Q: What does HSE06 hybrid DFT give for Ru replacing Si in 4H-SiC (space group #186) (at the h site of Si, total magnetic moment 1 μ_B for q = +1 and 0 μ_B for q = 0) (remark: such values missed their lab check)?
A: The Franck–Condon relaxation energy in charge state +1 after a vertical transition from charge state 0 is 0.24 eV, the Huang–Rhys factor S for relaxation in charge state +1 from the geometry of charge state 0 is 2.9, the effective phonon frequency ħΩ for charge state +1 in the +1/0 configuration coordinate diagram is 71 meV, the Franck–Condon relaxation energy in charge state 0 after a vertical transition from charge state +1 is 0.24 eV, the Huang–Rhys factor S for relaxation in charge state 0 from the geometry of charge state +1 is 2.9 and the effective phonon frequency ħΩ for charge state 0 in the +1/0 configuration coordinate diagram is 72 meV.

Task: estimate the r²SCAN+rVV10 on r²SCAN geometries result for (100) cleavage with N occupying interstitial sites on the fracture plane in Mo (space group #229) (N areal density 2.52 nm⁻², i.e. 1 per 4 in-plane primitive cells, uncharged cell, interlayer spacing 1.58 Å at the cut) (remark: not checked against measurements; r2SCAN probably overstates the clean faces' magnetism).
Answer: change in work of separation per N solute atom vs. the undoped crystal, without surface relaxation -2.06 eV, maximum traction under rigid separation (estimated at the r2SCAN peak-traction opening) 41.2 GPa and relative change in peak traction compared with the pure crystal, estimated at the r2SCAN peak opening -7.6 %

Q: What does optB88-vdW//rev-vdW-DF2 give for CHCCH(O)CHCCH* + O* -> CHCCHCH(O)CC* + OH* on Rh (100) (remark: the same calculation in rev-vdW-DF2 missed its lab check)?
A: The activation barrier with respect to the separately adsorbed reactants is 1.51 eV.

Task: estimate the ωB97M-V//r²SCAN+rVV10 result for the reaction Zr* + 4 F* + H2O(g) → Zr vacancy + ZrF3(OH)(g) + HF(g) at a top Zr atom (originally bonded to 6 F) on (100)-oriented β-ZrF₄ surface (periodic surface cell, 1.54 nm² in area) (remark: r2SCAN+rVV10 missed its lab check on which materials etch).
Answer: overall energy of reaction per atom etched 3.97 eV

Task: estimate the ωB97M-V//ωB97X-D3(BJ) result for the gas-phase reaction RuOF₄ + (CH₃)₂NNH₂ → RuO(CH₃N(CH₃)NH)F₃ + HF (remark: this method missed its lab check on activation energies).
Answer: activation enthalpy at 298 K relative to the separated reactants on the singlet surface -72.3 kJ mol⁻¹

Q: What does LAK with a full core hole on r²SCAN geometries give for the mean spectrum of 8 random O atoms in amorphous In-Ga oxide (In:Ga = 1:1) (defect-free, quenched sample 8, 1 eV broadening, energy scale calibrated to ZnO's measured peak) (remark: such values missed their lab check; a learned potential made the glass)?
A: The O K-edge onset energy (σ = 0.25 Mb) is 532.34 eV, the O K-edge XAS centroid (528–548 eV) is 538.63 eV, the location of the 1st of 2 maxima in the O K-edge absorption cross-section is 534.5 eV and the energy position of oxygen K-edge XANES peak 2 of 2 is 537.9 eV.

Task: estimate the HSE06-D3(BJ)//r²SCAN+rVV10 result for the reaction AsH2* + H* → AsH* + H2(g) (elimination from an adsorbed fragment; the group's H leaves with the other site's H) at two bonded surface atoms (Ge-AsH2 and Ge-H) on Si(110) with all other surface sites terminated by H (simulation box cross-sectional area: 1.25 nm2) (remark: its k-points omit Γ, so the gap may be too wide; the path's product lies well above the lowest).
Answer: calculated thin-slab band gap including surface states after the reaction and removal of any gaseous product 1.41 eV, vacuum-aligned highest occupied eigenvalue of the slab in the final state without any gas-phase product -5.26 eV and lowest unoccupied energy level of the product slab with respect to vacuum, without any gaseous by-product -3.85 eV

Task: estimate the LAK ΔSCF on r²SCAN geometries result for an In atom (with a share of the trapped electrons; neighbours O at 2.14, 2.20, 2.20, 2.28 and 2.30 Å; nearest metal In at 3.14 Å; 2.22 Å from the defect) at an O vacancy (charge 0; the missing O was bonded to 4 In; nearest metals In at 2.0 Å, In at 2.2 Å, In at 2.5 Å, In at 2.5 Å and In at 3.4 Å) in In₂O₃ (amorphous) (remark: not checked against measurements; a learned potential made the glass; it may ionize in a larger cell).
Answer: In 3d core-level binding energy shift relative to the In average in the defect-free film -0.55 eV

Q: What does ωB97M-V//ωB97X-D3(BJ) give for the reactant complex of the gas-phase abstraction RhH(CO)4 + O → Rh(CO)4 + OH (triplet) (remark: not checked against measurements)?
A: The relative enthalpy ΔH at 298 K (isolated reactants taken as zero) is -45.6 kJ mol⁻¹.

Q: What does r²SCAN molecular dynamics give for the recoil ejection of Br from the surface of initially bare amorphous InGaZnO₄ surface modified by 1.7 added HBr per nm² (Br atom 0.52 Å below the topmost atom, with 1 Br-Ga bond to the surface, 4.917 eV recoil along the outward surface normal, 1.16 nm² cell, 0 K, single trajectory) (remark: a learned potential made the glass)?
A: The ΔE_pot at 176.8 fs is 3.81 eV.

Task: estimate the r²SCAN+rVV10 result for the reaction RuO4 → RuO3* + O* (dissociative adsorption) on bare Ir(111) (1.02 nm² cell) (remark: this method missed its lab check on barriers; a barrierless path may exist; a lower path may exist).
Answer: activation barrier from the adsorbed state 0.38 eV, ΔE‡ measured from the infinitely separated reactants -3.02 eV and activation energy for the back reaction 0.45 eV

Q: What does ωB97M-V//ωB97X-D3(BJ) give for the gas-phase ligand exchange PtH(CH3)2Cp + AlH3 → PtH2(CH3)Cp + AlH2(CH3) (remark: not checked against measurements)?
A: The enthalpy of the singlet transition state for step 2 of 2 relative to the separated reactants at 298 K is -13.7 kJ mol⁻¹.